## monoclinic Ga2O3, lithium–iron complex (Li_{i}–Fe_{Ga}), charge +1, spin 5/2, on the Ga site with 6 O at a mean 2.00 Å, about C1 symmetry, nucleus: Ga with 4 O at 1.83 to 1.86 Å, 3.3 Å from the atom with the most spin
r²SCAN on HSE06 geometries results
remark: the isotropic part lacks core polarization; in a test radical the isotropic part was over 25% off the all-electron value
A_iso(⁶⁹Ga): 6.68 MHz
anisotropic part (A∥ − a_iso)/2 of the ⁶⁹Ga hyperfine interaction: 0.85 MHz